Computed values

hybrid DFT (HSE06) predicts that a Rh_{Si} center in zinc-blende CSi (net spin moment: 0 μB for charge +1, 1 μB for charge 0) (remark: from an extrapolated curve; such barriers missed their lab check, and real ones can be far lower) has a classical electron trapping barrier from configuration-coordinate potential energy curves, defect charge +1 before capture of 0.04 eV.
HISS gives a Pt_{Zr} center in monoclinic O2Zr (net spin moment: 0 μB for charge -2, 1 μB for charge -3) (remark: one charge is never the lowest (negative U); such barriers missed their lab check, and real ones can be far lower) a classical electron trapping barrier from configuration-coordinate potential energy curves, defect charge -2 before capture of 0.25 eV.
hybrid DFT (HSE06) predicts that the (Bi_{Si}–S_{Si}) defect complex in diamond cubic Si (net spin moment: 0 μB for charge +1, 1 μB for charge 0) (remark: it has rearranged away from the named sites; from an extrapolated curve; such barriers missed their lab check, and real ones can be far lower) has a classical electron trapping barrier from configuration-coordinate potential energy curves, defect charge +1 before capture of 0.04 eV.
HISS predicts that the (P_{Si}–P_{Si}) defect complex in β-N4Si3 [P6_3/m] (net spin moment: 0 μB for charge 0, 1 μB for charge -1) (remark: it has rearranged away from the named sites; one charge is never the lowest (negative U); from an extrapolated curve; such barriers missed their lab check, and real ones can be far lower) has a classical electron trapping barrier from configuration-coordinate potential energy curves, defect charge 0 before capture of 0.10 eV, a Marcus barrier for electron capture in charge state 0 of 0.10 eV and a Marcus barrier for hole capture in charge state -1 of 1.32 eV.